Calculated properties

monoclinic CaS<sub>3</sub>O<sub>10</sub> in #14, electrons
functional: r2SCAN + SOC
highest power factor over relaxation time (300 K): 3.2 ×10¹⁰ W/(m K² s)
highest power factor over relaxation time (600 K): 5.0 ×10¹⁰ W/(m K² s)
highest power factor over relaxation time (900 K): 5.0 ×10¹⁰ W/(m K² s)